Calculated properties

| Formula | Space group | System | Method | Calculated band gap Eg [eV] |
|---|---|---|---|---|
| PtPd2Al | I4/mcm | (101) surface, 4.4 Å film | r2SCAN | 0.0 |
| MoRu6 | - | (001) film, about 12 Å thick ({210} on the underlying cubic axes) | HSE06 | 0.0 |